First-principles data

* MoSeTe (P63mc), +1.6% biaxial strain in the (0001) plane: PET-OMat-S+D3(BJ) (machine-learned potential) lowest optical phonon at the zone centre (negative if imaginary) 27.77 cm⁻¹
* GeSiO4 (No. 31), +4.5% shear, axes [001] and [100]: CHGNet 0.3.0 (machine-learned potential) lowest optical phonon at the zone centre (negative if imaginary) 158.4 cm⁻¹
* Zr2WAlN4 (No. 8): PET-OMAD-S (machine-learned potential) lowest optical phonon at the zone centre (negative if imaginary) 124.2 cm⁻¹
* Ge-IV, pressurized to 1 GPa: SevenNet-0 (machine-learned potential) lowest optical phonon at the zone centre (negative if imaginary) 51.90 cm⁻¹
* rock-salt ZrN, +0.75% axial strain in the [001] direction: rev-vdW-DF2 lowest optical phonon at the zone centre (negative if imaginary) 473.6 cm⁻¹
* TiO2 (No. 62), (001) biaxial strain, ε = -3%: DFT-PBEsol lowest optical phonon at the zone centre (negative if imaginary) 31.78 cm⁻¹, mean electronic relative permittivity 4.380, long-wavelength refractive index (mean over directions) 2.093; vs lab value: unstrained TiO2 (orthorhombic): refractive index = 2.586 (293 K); unstrained TiO2 (rutile, P42/mnm): electronic permittivity = 7.37 (weighted mean over directions)
* WMoS4, sheet, +4% equibiaxial in-plane strain: GFN1-xTB (tight binding) lowest optical phonon at the zone centre (negative if imaginary) 107.0 cm⁻¹
* SnTiO4 (I41md), on the lattice of GeTiO4: DFT-PBE lowest optical phonon at the zone centre (negative if imaginary) -106.3 cm⁻¹, mean electronic relative permittivity 5.555
* IrRhAg6 (No. 187): PET-OMAD-S (machine-learned potential) lowest optical phonon at the zone centre (negative if imaginary) 80.21 cm⁻¹
* AlB2-type ScB2, +2% axial strain in the [11-20] direction: DFT-PBEsol lowest optical phonon at the zone centre (negative if imaginary) 418.7 cm⁻¹
* Al4P3As (No. 8), (001) biaxial strain, ε = +3.6%: DFT-PBE lowest optical phonon at the zone centre (negative if imaginary) 98.76 cm⁻¹, mean electronic relative permittivity 8.714, long-wavelength refractive index (mean over directions) 2.952
* Fe3Co2Pt (No. 164): EAM (force field) lowest optical phonon at the zone centre (negative if imaginary) 121.0 cm⁻¹
* wurtzite AlP: DFT-PBEsol lowest optical phonon at the zone centre (negative if imaginary) 97.85 cm⁻¹, mean electronic relative permittivity 8.409; vs lab value: AlP (cubic, F-43m): electronic permittivity = 7.6
* Ga3AsSb2 (Imm2): PET-OMAD-S (machine-learned potential) lowest optical phonon at the zone centre (negative if imaginary) 56.18 cm⁻¹
* Li6Pb5Al (No. 156): PET-MAD-S 1.6 (machine-learned potential) lowest optical phonon at the zone centre (negative if imaginary) 12.72 cm⁻¹
* CuPt-ordered Ga2PAs, (0001) biaxial strain, ε = +2%: MACE-MPA-0 (machine-learned potential) lowest optical phonon at the zone centre (negative if imaginary) 74.19 cm⁻¹